An In atom (neighbours O at 2.12, 2.16, 2.19 and 2.32 Å; H at 1.82 Å; nearest metal Zn at 3.06 Å; 1.82 Å from the defect) at an O vacancy holding one H (charge +1; as H on metal; the missing O was bonded to 3 In; nearest metals In at 2.1 Å, In at 2.2 Å, In at 2.9 Å, In at 3.5 Å and Zn at 3.6 Å) in amorphous In-Zn oxide (In:Zn = 1:5) was studied in r2SCAN ΔSCF (remark: not checked against measurements; a learned potential made the glass; without the cell's charged background, about 0.2 eV higher per unit of positive charge), where its XPS chemical shift ΔE$_b$ of the In 3d level relative to its mean in the defect-free film equals 0.28 eV. Within r2SCAN ΔSCF, an In atom (neighbours O at 2.11, 2.12, 2.14, 2.15 and 2.16 Å; nearest metal Zn at 3.19 Å; 2.42 Å from the defect) at interstitial H (charge +1; as a hydroxyl; nearest metals Zn at 2.2 Å, Zn at 2.3 Å, In at 2.4 Å, Zn at 2.8 Å and In at 2.9 Å) in In-Zn-O in the amorphous phase (In:Zn at. ratio 1:1) (remark: not checked against measurements; a learned potential made the glass; without the cell's charged background, about 0.2 eV higher per unit of positive charge) is found to have a XPS chemical shift ΔE$_b$ of the In 3d level relative to its mean in the defect-free film of 0.07 eV. Within HSE06 ΔSCF on r2SCAN geometries, an In atom (neighbours O at 2.07, 2.09, 2.16 and 2.39 Å; H at 1.82 Å; nearest metal Zn at 3.03 Å; 1.82 Å from the defect) at interstitial H (charge -1; as H on metal; nearest metals In at 1.8 Å, Ga at 2.3 Å, Ga at 2.7 Å, Zn at 2.8 Å and Zn at 3.0 Å) in amorphous indium gallium zinc oxide with an atomic ratio of In:Ga:Zn = 4:2:3 (remark: not checked against measurements; a learned potential made the glass; usually not the lowest form at this charge; without the cell's charged background, about 0.2 eV higher per unit of positive charge) is found to have a XPS chemical shift ΔE$_b$ of the In 3d level relative to its mean in the defect-free film of -0.23 eV. An In atom (neighbours O at 2.08, 2.10, 2.14, 2.18 and 2.41 Å; nearest metal Zn at 3.23 Å; 2.12 Å from the defect) at an O vacancy (charge +2; the missing O was bonded to 1 In, 1 Ga and 1 Zn; nearest metals Ga at 1.9 Å, In at 2.1 Å, Zn at 2.3 Å, Zn at 3.2 Å and Zn at 3.3 Å) in amorphous indium gallium zinc oxide with an atomic ratio of In:Ga:Zn = 1:1:4 was studied in r2SCAN ΔSCF (remark: not checked against measurements; a learned potential made the glass; includes a lasting rearrangement of the glass; without the cell's charged background, about 0.2 eV higher per unit of positive charge), where its XPS chemical shift ΔE$_b$ of the In 3d level relative to its mean in the defect-free film equals 0.47 eV.